Relaxed structures from a DFT study of Si on Hf's site near the interface of Hf0.5Zr0.5O2/SiO2 on Si(001)

They can include metastable forms and reference structures, such as a clean host or a free molecule. Learned potentials proposed many of the starting structures, and made any amorphous part.

A periodic cell (H8Hf33O260Si245Zr32, charge -2), relaxed in HSE06:
578
Lattice="10.8885 10.8885 0 -10.8885 10.8885 0 1.0861 -0.355 38.0228" pbc="T T T"
O -2.554 8.109 0.235
O -8.025 13.605 0.187
O 2.869 13.61 0.186
O -2.554 18.995 0.236
Si -1.413 9.264 0.26
Si -6.85 14.732 0.298
Si 4.043 14.738 0.295
Si -1.412 20.148 0.264
Si 1.604 1.716 0.432
Si 2.022 7.053 0.376
Si -6.766 9.385 0.436
Si 4.126 9.39 0.44
Si 1.609 12.611 0.433
Si 2.02 17.936 0.366
Si -3.67 6.965 0.503
Si -3.673 17.854 0.509
Si -1.694 3.569 0.625
Si -3.373 12.678 0.585
Si 7.518 12.68 0.58
Si -1.697 14.456 0.628
Si 0.26 8.149 1.547
Si 0.261 19.032 1.546
Si -8.044 10.937 1.634
Si 2.847 10.941 1.634
Si 3.039 5.459 1.724
Si -2.389 10.901 1.72
Si 8.499 10.901 1.717
Si -5.203 13.668 1.671
Si 5.689 13.67 1.667
Si 3.038 16.349 1.721
Si -2.561 5.381 1.81
Si -5.237 8.188 1.755
Si 5.652 8.19 1.76
Si -2.564 16.268 1.813
Si 0.115 2.757 1.867
Si 0.115 13.647 1.867
Si -1.082 6.793 2.997
Si -9.345 9.526 3.004
Si 1.544 9.53 3.003
Si -6.601 12.263 2.987
Si 4.291 12.267 2.986
Si -1.083 17.68 2.999
Si 1.576 4.155 3.073
Si -6.534 6.797 3.131
Si 4.356 6.797 3.132
Si -3.837 9.568 3.051
Si 7.053 9.57 3.052
Si 1.575 15.046 3.073
Si -1.092 1.287 3.197
Si -3.947 4.105 3.166
Si -1.091 12.176 3.199
Si -3.949 14.993 3.169
Si -2.523 2.704 4.441
Si 0.231 5.488 4.443
Si -7.96 8.188 4.392
Si -2.464 8.162 4.372
Si 2.929 8.189 4.389
Si -5.239 10.913 4.389
Si 5.65 10.915 4.387
Si -7.943 13.627 4.383
Si -2.523 13.593 4.443
Si 2.946 13.629 4.38
Si 0.23 16.376 4.444
Si -2.464 19.052 4.373
Si -5.229 5.466 4.54
Si -10.616 10.832 4.498
Si 0.275 10.834 4.499
Si -5.23 16.356 4.542
Si -1.137 4.09 5.773
Si 4.269 4.081 5.807
Si -3.812 6.834 5.804
Si 1.587 6.843 5.781
Si -6.585 9.542 5.763
Si -1.132 9.494 5.796
Si 4.305 9.543 5.761
Si -3.889 12.249 5.785
Si 7 12.249 5.784
Si -9.266 12.258 5.788
Si 1.626 12.259 5.788
Si -1.137 14.979 5.775
Si 4.269 14.968 5.806
Si -3.812 17.724 5.805
Si 1.585 17.731 5.785
Si -1.134 20.383 5.799
Si 0.232 2.728 7.133
Si 2.928 5.473 7.138
Si -5.205 8.191 7.137
Si 5.682 8.193 7.138
Si -2.504 10.884 7.114
Si 8.381 10.883 7.117
Si -5.232 13.619 7.142
Si 0.235 13.617 7.132
Si 5.656 13.616 7.141
Si 2.929 16.36 7.139
Si -2.476 5.447 7.163
Si 0.228 8.157 7.165
Si -7.917 10.908 7.16
Si 2.974 10.907 7.159
Si -2.476 16.338 7.165
Si 0.225 19.046 7.168
Si -1.154 1.362 8.474
Si -3.87 4.082 8.494
Si 1.579 4.116 8.492
Si -6.571 6.81 8.488
Si -1.122 6.804 8.535
Si 4.316 6.812 8.489
Si -9.297 9.53 8.496
Si -3.839 9.546 8.502
Si 1.595 9.529 8.494
Si 7.047 9.545 8.507
Si -1.149 12.249 8.472
Si -6.557 12.271 8.524
Si 4.336 12.265 8.525
Si -3.867 14.972 8.498
Si 1.581 15.001 8.493
Si -1.126 17.695 8.54
Si 2.973 2.791 9.84
Si 0.196 10.869 9.823
Si 11.077 10.869 9.825
Si 2.979 13.673 9.838
Si -5.218 5.446 9.859
Si 0.23 5.442 9.891
Si 5.67 5.45 9.86
Si -7.911 8.184 9.852
Si -2.497 8.173 9.875
Si 2.975 8.184 9.857
Si 8.385 8.174 9.885
Si -5.17 10.92 9.865
Si 5.715 10.912 9.876
Si -2.514 13.598 9.851
Si 8.365 13.597 9.852
Si 0.23 16.33 9.886
Si 1.577 1.384 11.068
Si 1.591 12.264 11.07
Si -1.191 4.086 11.196
Si -3.874 6.813 11.216
Si 1.612 6.825 11.216
Si 7.008 6.811 11.229
Si -6.508 9.541 11.188
Si 4.378 9.53 11.205
Si -1.179 14.971 11.199
Si 1.613 17.711 11.208
Si 4.34 4.114 11.271
Si -1.153 9.536 11.254
Si 9.729 9.54 11.263
Si -3.838 12.255 11.282
Si 7.048 12.251 11.29
Si 4.343 14.995 11.273
Si 0.182 2.653 12.428
Si -7.895 10.984 12.388
Si 2.991 10.971 12.407
Si 0.21 13.544 12.427
Si -2.537 5.458 12.584
Si 2.994 5.53 12.61
Si -5.175 8.19 12.617
Si 0.246 8.175 12.576
Si 5.701 8.175 12.644
Si -2.533 16.339 12.582
Si 2.993 16.413 12.601
Si 0.251 19.063 12.567
Si -2.525 10.853 12.676
Si 8.352 10.852 12.696
Si -5.18 13.636 12.657
Si 5.701 13.623 12.668
Si 1.544 4.053 13.679
Si -9.189 9.611 13.726
Si 1.694 9.601 13.749
Si 1.569 14.933 13.703
Si -1.136 6.819 13.922
Si -6.586 12.223 13.91
Si -1.068 12.205 13.904
Si 4.303 12.201 13.932
Si 9.8 12.212 13.933
Si -1.124 17.698 13.908
Si -6.602 6.938 14.031
Si 4.278 6.924 14.078
Si -3.845 9.487 14.128
Si 7.032 9.479 14.148
Si -3.856 15.01 14.056
Si 7.028 15.011 14.051
Si 2.641 2.544 15.042
Si 0.595 0.192 15.145
Si 0.068 5.182 15.054
Si 2.652 13.412 15.077
Si 0.072 16.061 15.054
Si -2.146 2.959 15.218
Si -7.547 8.813 15.184
Si 3.3 8.788 15.241
Si -5.74 10.431 15.196
Si 5.129 10.404 15.236
Si 0.583 11.073 15.16
Si -2.131 13.827 15.184
Si -5.02 5.79 15.325
Si 5.885 5.781 15.361
Si 8.294 7.851 15.445
Si -2.617 7.859 15.458
O 1.589 1.411 15.563
O -1.022 4.084 15.644
O 1.579 12.292 15.572
O -1.018 14.956 15.63
O 7.116 6.775 15.746
O -3.798 6.78 15.752
H 0.864 5.802 16.133
H 0.864 16.688 16.132
O 3.04 3.384 16.367
O 3.066 14.196 16.428
O -2.637 13.013 16.503
O 0.376 21.148 16.543
O 0.346 10.278 16.566
H -5.467 10.847 16.6
H 5.418 10.842 16.63
O 8.214 13.094 16.565
O -8.279 8.74 16.669
O 2.513 8.696 16.698
O 5.106 16.367 16.726
O 5.176 5.474 16.787
O -1.944 8.135 16.928
O -1.882 19.002 16.9
Si 1.368 20.278 17.511
Si 1.32 9.416 17.566
O -4.409 14.382 17.709
O 6.506 14.529 17.811
Si 2.603 3.414 17.93
O -0.815 16.805 17.935
O -0.789 5.991 17.975
Si -3.016 13.593 17.977
Si 7.886 13.709 18.038
Si 2.594 14.284 17.981
O 1.103 4.048 18.089
O 1.077 14.893 18.069
Si -5.519 15.488 18.134
Si 5.323 15.587 18.124
Si -0.989 18.399 18.133
O 0.472 19.086 18.11
Si -1.078 7.569 18.199
O 0.352 8.314 18.233
O -1.671 14.393 18.433
O -1.633 3.59 18.459
O -8.233 12.796 18.482
O 3.864 4.183 18.602
O 2.649 12.829 18.638
O 3.843 15.122 18.618
Si -0.388 15.393 18.635
Si -0.348 4.58 18.655
O -8.923 10.29 18.705
O 1.997 10.319 18.709
O -3.449 12.44 18.993
O 7.483 12.62 19.12
O -4.943 5.598 19.309
O 6.051 5.327 19.384
Si -8.813 11.702 19.503
O -1.891 7.79 19.602
Si 2.037 11.685 19.598
O -1.678 18.713 19.564
O 0.587 1.349 19.885
O 6.724 10.276 19.882
O 0.5 12.132 19.897
O -4.284 10.131 19.985
O -0.169 4.805 20.23
O -0.204 15.641 20.202
Si 6.305 8.727 20.277
Si -3.399 11.474 20.284
Si 7.573 11.571 20.342
O -1.813 11.159 20.47
O 9.165 11.241 20.453
Si -4.529 5.262 20.846
O -7.933 11.562 20.835
Si -4.505 15.8 20.919
O 2.828 11.555 20.972
Si -0.46 1.11 21.071
O -3.091 4.587 21.109
Si -0.538 11.911 21.094
O -3.054 15.129 21.115
Si -1.675 8.055 21.203
Si -1.844 18.879 21.169
Hf -4.916 8.856 21.34
O -4.508 6.747 21.505
O 7.524 8.504 21.497
O -0.423 8.925 21.5
O -5.667 14.787 21.485
O 5.226 15.171 21.484
O 3.38 5.771 21.748
O 6.299 6.265 21.742
O -3.856 12.124 21.675
O 3.155 16.733 21.685
Zr -1.187 4.544 21.849
O -6.787 8.287 21.765
O 7.101 12.131 21.754
Zr -1.192 15.361 21.846
O -0.838 2.473 21.924
O -0.846 13.307 21.925
O -0.868 19.861 21.922
O -3.002 8.654 22.024
O -1.744 17.455 21.983
O -1.583 6.647 22.066
O 1.493 18.735 22.082
O 2.748 3.204 22.222
O 1.7 7.743 22.174
O 4.314 8.29 22.186
O 0.213 0.335 22.321
Si 3.893 4.332 22.268
O 2.843 14.117 22.259
Si 3.834 15.371 22.253
Si 2.955 18.195 22.336
O 0.058 11.146 22.389
Si 3.159 7.209 22.456
O -5.473 10.279 22.643
O 4.928 10.795 22.784
Hf -7.831 11.984 22.767
Hf 3.224 11.972 22.886
Zr 0.747 9.224 23.118
O 0.365 4.842 23.198
O 0.372 15.751 23.188
Zr 0.613 20.169 23.165
Zr 7.431 6.572 23.335
O -8.315 10.035 23.295
Zr -3.304 6.748 23.364
O 2.517 10.049 23.455
Hf -4.329 11.782 23.574
Hf 6.416 11.874 23.607
O -6.08 12.787 23.609
O 1.552 1.862 23.809
O -4.442 5.143 23.828
O 1.547 12.768 23.793
O 4.894 13.162 23.805
O 3.855 4.511 23.939
O 3.77 15.673 23.887
Hf -0.497 1.621 23.975
O -2.061 4.963 23.962
Zr 4.543 9.182 23.981
Hf -0.45 12.452 23.977
O -4.449 15.811 24.012
O -2.063 15.761 23.953
O 3.276 18.249 24.02
O 3.336 7.09 24.148
O -5.048 7.709 24.051
O -2.498 12.875 24.061
O 8.384 13 24.062
Hf 1.815 3.873 24.235
Zr -6.511 9.297 24.201
Hf 1.825 14.756 24.216
O 5.898 7.538 24.273
O 0.581 7.837 24.683
O 0.541 18.762 24.692
Zr -0.474 6.062 24.807
O -2.17 7.514 24.85
O 6.319 10.177 24.809
O -0.286 10.668 24.822
O 10.585 10.703 24.775
Zr -0.529 16.936 24.778
O -2.19 18.327 24.822
O -4.682 10.217 24.971
Zr 7.467 14.587 25.018
Hf 5.014 16.917 25.002
Hf 4.999 5.896 25.111
Zr -3.36 14.497 25.144
O -7.222 11.216 25.179
O 3.657 11.484 25.234
O 0.068 3.115 25.313
O 0.053 14.028 25.316
O 1.36 5.503 25.529
O 1.332 16.436 25.515
O -4.358 12.62 25.564
O 6.55 12.598 25.66
Zr -6.398 13.13 25.745
O 3.658 8.852 25.946
O 5.591 15.052 25.93
O 2.657 3.041 25.976
Hf 2.161 7.372 26.025
Zr 4.531 13.214 25.984
O 2.658 14.018 25.977
Hf 2.097 18.259 26.025
O -7.212 8.8 26.11
O -5.345 14.899 26.134
O -4.21 6.342 26.371
O 6.676 6.258 26.462
O 3.719 16.99 26.54
O 3.734 6.086 26.631
O -2.294 9.793 26.622
O 8.597 9.758 26.576
O -1.137 6.024 26.674
Zr 6.781 10.671 26.734
O -1.164 16.89 26.671
Hf 8.258 7.59 26.799
Hf -0.367 10.488 26.837
Hf 10.485 10.473 26.821
Zr -4.088 10.659 26.839
O 1.431 0.81 26.946
O -2.933 3.772 26.94
Hf -2.61 7.616 26.852
O 1.234 9.146 26.92
Zr 3.014 10.502 26.888
O 1.224 20.044 26.924
Zr -7.897 10.509 26.998
O 1.428 11.717 26.969
O -0.969 1.5 27.114
O -0.983 12.398 27.134
O -2.923 14.647 27.052
Hf 0.896 2.753 27.215
Hf 0.889 13.652 27.173
O -6.223 11.86 27.421
O 4.767 11.646 27.462
O -4.387 8.811 27.639
O 6.463 8.844 27.615
Zr 6.449 15.797 27.877
Zr -4.426 15.832 28.024
O 1.865 6.918 28.108
O -0.964 7.932 28.13
O 1.842 17.796 28.098
O -0.963 18.817 28.099
O 4.935 14.314 28.236
O -0.543 3.938 28.274
O 7.301 11.968 28.251
O -3.647 12.055 28.256
O -0.515 14.829 28.297
O 2.203 3.81 28.411
Hf 8.82 13.41 28.425
O 2.22 14.666 28.409
Hf -2.025 13.41 28.493
Zr 3.253 16.407 28.507
Zr 3.309 5.53 28.591
O -2.914 6.165 28.6
O -6.035 14.601 28.665
O -2.897 17.065 28.671
Hf -0.978 5.883 28.82
Hf -0.975 16.773 28.811
O -5.743 6.342 28.895
O 2.772 9.698 28.919
O 10.573 10.36 28.926
O 5.165 6.443 28.96
Zr 0.809 8.532 29.031
O -8.182 9.704 28.971
O -0.297 10.345 28.953
Zr 0.757 19.43 29.043
Zr 5.609 12.661 29.262
Zr -5.318 12.809 29.27
Hf -5.141 8.287 29.448
O 0.911 1.883 29.458
Hf 5.751 8.375 29.452
O 0.87 12.775 29.502
O -3.621 14.344 29.527
O 7.235 14.345 29.465
O -5.531 10.406 29.665
O 5.385 10.485 29.807
O -7.166 12.374 30.004
O 3.701 12.384 29.963
O 0.151 6.956 30.202
O 0.147 17.836 30.201
Hf 2.357 2.98 30.276
O 9.224 12.787 30.328
Hf 2.342 13.847 30.283
O -1.674 12.747 30.387
O 2.925 15.981 30.434
O 2.853 5.124 30.483
O -3.547 8.204 30.469
O 7.354 8.248 30.463
Hf -7.298 10.341 30.584
Hf 3.536 10.353 30.585
Zr 10.854 11.4 30.646
Zr -0.027 11.377 30.669
O -1.366 4.659 30.849
O -1.37 15.53 30.863
O -6.487 8.447 30.975
O 4.378 8.476 30.979
O 0.937 9.366 30.964
O 0.84 20.26 30.968
O 5.815 13.4 31.331
O -5.051 13.361 31.366
Zr 7.884 14.142 31.45
Zr -2.989 14.122 31.508
O 1.943 0.842 31.702
O 1.046 3.68 31.738
O 1.961 11.741 31.713
O 1.054 14.599 31.741
Si -3.185 8.427 32.022
Si 7.694 8.437 32.022
Si -0.318 4.492 32.051
Si -0.32 15.388 32.063
O 3.5 3.387 32.152
O -3.812 4.953 32.179
Hf 0.272 7.862 32.196
O 3.484 14.267 32.164
O -3.818 15.827 32.203
Hf 0.246 18.753 32.206
O -1.72 7.884 32.277
O 2.386 18.108 32.34
O -1.738 18.764 32.292
O 2.384 7.215 32.363
O -3.433 9.974 32.402
O 7.453 9.98 32.418
O -1.011 10.99 32.401
O 9.863 11.034 32.374
Zr 2.5 16.079 32.526
Zr 2.495 5.185 32.556
Si -6.076 13.484 32.618
Si 4.816 13.495 32.608
O 0.331 5.814 32.701
O 7.792 12.628 32.723
O 0.324 16.711 32.712
O -7.661 9.843 32.776
O 3.221 9.849 32.806
O -3.075 12.607 32.777
O -4.372 7.615 32.872
O 6.502 7.615 32.856
Hf -6.83 7.955 33.024
Hf 4.059 7.965 33.02
Si -2.482 11.138 33.033
Si 8.394 11.168 33.013
O -6.651 12.022 33.033
O 4.258 12.028 33.036
O 4.738 5.968 33.064
Si -8.15 11.359 33.079
Si 2.758 11.37 33.095
O 4.747 16.859 33.057
O -1.089 3.592 33.193
Si -4.497 5.964 33.195
Si 6.38 5.966 33.199
O -1.087 14.475 33.2
O 5.42 14.22 33.947
O 0.303 8.702 34.012
O -5.473 14.205 33.956
O 0.296 19.598 34.017
O 1.926 0.766 34.415
O 1.932 11.676 34.419
O 2.432 5.23 34.525
O 2.44 16.122 34.495
O -3.682 5.849 34.609
O 8.252 10.984 34.64
O -3.698 16.755 34.617
O -2.639 10.943 34.659
Si -0.884 3.442 34.835
Si -0.889 14.324 34.845
O 3.428 7.649 34.907
O 3.42 18.538 34.902
O 0.631 2.872 35.207
O 0.633 13.775 35.216
O -1.239 4.909 35.406
O -1.613 7.462 35.356
Si -0.12 8.143 35.445
O -2.068 13.379 35.381
O 8.81 13.408 35.377
O -1.263 15.788 35.411
O -1.616 18.347 35.361
Si -0.124 19.027 35.447
Si 1.962 1.932 35.545
O 3.486 2.525 35.46
Si 2.462 6.493 35.527
Si 1.967 12.838 35.55
O 3.489 13.435 35.461
Si -5.779 13.679 35.474
Si 5.111 13.698 35.467
Si 2.457 17.373 35.514
Si -2.387 6.06 35.571
O -4.679 12.469 35.629
O 6.208 12.487 35.628
Si -2.4 16.95 35.577
Si -3.07 12.13 35.66
Si 7.817 12.153 35.656
O 0.952 17.887 35.836
O 0.959 7.012 35.852
O -0.084 9.23 36.693
O -5.452 14.683 36.724
O 5.438 14.698 36.721
O -0.078 20.109 36.697
O 1.883 1.239 37.014
O 2.897 5.922 36.994
O 1.889 12.14 37.015
O 2.893 16.805 36.982
O -3.01 6.004 37.075
O -3.019 16.895 37.082
O -2.741 11.679 37.171
O 8.153 11.688 37.162
H -0.12 3.645 37.326
H -5.033 9.607 37.252
H 5.86 9.608 37.255
H -0.126 14.535 37.329
O -6.765 7.902 37.99
O 4.126 7.906 37.999
